Simulation summary

bare W(110) versus amorphous Si3N4 with 4.3 NH2 and 4.3 NH per nm², initial uptake of dimethylbis(methylcyclopentadienyl)hafnium with no inhibitor, under 10 Pa of precursor by transition-state theory on optB88-vdW//r2SCAN+rVV10 (no better than guessing on published processes) (remark: r2SCAN+rVV10 missed its lab check on sticking probabilities; first steps on ideal surfaces, not a film's selectivity; one patch of a glass that a learned potential made; the slab has a lower form; this approach missed its lab check on selectivity; uptake on W(110) may be too high) => lg of the substrate-to-substrate uptake rate ratio, W(110) divided by Si3N4, T = 150 °C 7.8, lg of the substrate-to-substrate uptake rate ratio, W(110) divided by Si3N4, T = 250 °C 7.7, lg of the substrate-to-substrate uptake rate ratio, W(110) divided by Si3N4, T = 350 °C 7.6